compound	method	remark	energy relative to the P4̄m2 phase [meV per atom]
chalcopyrite In₀.₅Ga₀.₅P	WC	doubtful: it includes the strain energy of another functional's geometry	-11.46